Computed values

monoclinic Y<sub>5</sub>Nb<sub>2</sub>O<sub>12</sub> (space group #12), (001) plane strained biaxially by +1% | r2SCAN | mean density of states in a window of roughly ±0.4 eV centred on E<sub>F</sub> 0.085 states/eV per atom | energy difference ΔE with respect to the unstrained lattice 2.269 meV atom⁻¹ | mean in-plane normal stress in the tension-positive convention 2.921 GPa
orthorhombic InB<sub>6</sub>N<sub>4</sub>As<sub>3</sub> (space group #44), (010) plane strained biaxially by -1.6% | MS1 | mean density of states in a window of roughly ±0.4 eV centred on E<sub>F</sub> 0.054 states/eV per atom
monoclinic SrCaAgMg (space group #11) | r2SCAN | mean density of states in a window of roughly ±0.4 eV centred on E<sub>F</sub> 0.665 states/eV per atom | relative energy vs. Pm ordering -26.79 meV atom⁻¹
cubic Ta<sub>3</sub>NbFe<sub>4</sub>Co<sub>4</sub>Ga<sub>4</sub> (space group #215), ε<sub>biax</sub> = +3% in the (111) plane, all other strains zero | r2SCAN | mean density of states in a window of roughly ±0.4 eV centred on E<sub>F</sub> 0.644 states/eV per atom | degree of spin polarisation around E<sub>F</sub> 29.52 % | maximum site-projected spin moment 0.888 μ_B
orthorhombic Ru<sub>6</sub>Ga<sub>5</sub>Sn (space group #65) | r2SCAN | mean density of states in a window of roughly ±0.4 eV centred on E<sub>F</sub> 0.719 states/eV per atom
Au4SnGeSb2 (space group Cmmm) | HSE06 | mean density of states in a window of roughly ±0.4 eV centred on E<sub>F</sub> 0.381 states/eV per atom
G-phase MnAl<sub>12</sub>, (001) plane strained biaxially by +1.5% | WC | mean density of states in a window of roughly ±0.4 eV centred on E<sub>F</sub> 0.310 states/eV per atom
monoclinic Nb<sub>17</sub>O<sub>47</sub> (space group #10), cell parameters taken from W<sub>17</sub>O<sub>47</sub> | LDA | mean density of states in a window of roughly ±0.4 eV centred on E<sub>F</sub> 0.534 states/eV per atom